formula  space group  case  functional  result  observed
Sr₂NbRuO₆  P4/mbm  -  SevenNet-0 (machine-learned potential)  highest zone-centre vibration of the computed cell 703.9 cm⁻¹; energy relative to the I4/m order 17.75 meV/atom  -
cubic perovskite KNiF₃  Pm-3m  +3% biaxial strain in the (001) plane  r²SCAN  highest zone-centre vibration of the computed cell 518.2 cm⁻¹; largest spin moment on one atom 1.681 μB; energy relative to the unstrained cell 12.43 meV/atom; mean in-plane stress, positive in tension 4.866 GPa  unstrained KNiF3 (perovskite, Pm-3m): ordered moment = 2.2 μB (for Ni)
LiBiO3  R3  -  SevenNet-l3i5 (machine-learned potential)  highest zone-centre vibration of the computed cell 571.1 cm⁻¹; energy relative to the R3c order 101.2 meV/atom  -
MnAsO₃  R3m  -  SevenNet-l3i5 (machine-learned potential)  highest zone-centre vibration of the computed cell 670.5 cm⁻¹  -
ordered PbS₀.₂₅Se₀.₇₅  I4/mmm  -  GFN1-xTB (tight binding)  highest zone-centre vibration of the computed cell 262.4 cm⁻¹  -
osbornite (TiN)  -  -  MACE-MPA-0 (machine-learned potential)  highest zone-centre vibration of the computed cell 528.8 cm⁻¹  -
PbO  -  freestanding sheet  PET-OMAD-S (machine-learned potential)  highest zone-centre vibration of the computed cell 441.2 cm⁻¹  -
SnRuSe₄  Cmmm  -  MACE-MPA-0 (machine-learned potential)  highest zone-centre vibration of the computed cell 191.4 cm⁻¹  -
TaP₄  P4/mmm  -  GGA-PBEsol  highest zone-centre vibration of the computed cell 454.9 cm⁻¹  -
Sr₂GaSbO₆  P4/mcc  -  MACE-MPA-0 (machine-learned potential)  highest zone-centre vibration of the computed cell 780.8 cm⁻¹; energy relative to the I4/m order 31.38 meV/atom  -
rock salt ZnO  Fm-3m  -  GGA-PBEsol  highest zone-centre vibration of the computed cell 500.8 cm⁻¹  -
LiMgN  P42/mmc  -  GGA-PBEsol  highest zone-centre vibration of the computed cell 635.9 cm⁻¹  -
SnS  Imm2  -1.2% biaxial strain in the (010) plane  rev-vdW-DF2  highest zone-centre vibration of the computed cell 100.7 cm⁻¹; energy relative to the unstrained cell 3.465 meV/atom; mean in-plane stress, positive in tension -1.897 GPa  -
Sr₂ZrRuO₆  P4/mcc  -  MACE-MPA-0 (machine-learned potential)  highest zone-centre vibration of the computed cell 791.7 cm⁻¹; energy relative to the I4/m order 17.92 meV/atom  -
CdO  Fm-3m  -  PBE+U  highest zone-centre vibration of the computed cell 425.7 cm⁻¹  -
ordered Na₀.₅Li₀.₅Se  P-6m2  -  PET-OMat-S (machine-learned potential)  highest zone-centre vibration of the computed cell 249.7 cm⁻¹; energy relative to the P3m1 order with 50% unlike pairs 0.815 meV/atom  -